First-principles data

WC predicts that the (001) facet of TlCdBr$_3$ [No. 62] (t$_{film}$ = 7.6 Å) has an ionization energy of 6.34 eV.
HSE06 predicts that the (010) surface of Ga5P3As2 [Imm2] (9.8 Å film) has a surface energy of 0.69 J/m2.
optB88-vdW predicts that the (010) surface of K2Cd3SnP4 [Cm] (8.6 Å film) has a theoretical smallest direct gap of 0.537 eV.
HSE06 gives Ca6S4SeTe [C2, monoclinic] an energy of formation of -2.17 eV/atom.
HSE06 predicts that In$_5$SbP$_2$S$_3$ [No. 25] has an energy of formation of -0.41 eV/atom.
vdW-DF-C09 gives Ru substituting for Hf (4-fold site) in Hf3Si2 [P4/mbm] (1 in 24) a density of states within about 0.4 eV of the Fermi level of 0.638 states/eV per atom.
r2SCAN gives Rh$_4$LiSn$_7$ [No. 74] (pair in the far arrangement) (remark: doubtful: the cell, or its vacuum, may be too small for this result) an interaction energy of the pair (negative for attraction) of 0.137 eV.
EV93 predicts that a neutral Ru vacancy (V$_{\mathrm{Ru}}$) (6-fold site) in La$_8$Ru$_3$Pt$_2$ [No. 2] (periodic cell with 26 atoms) has a density of states within about 0.4 eV of the Fermi level of 0.830 states/eV per atom.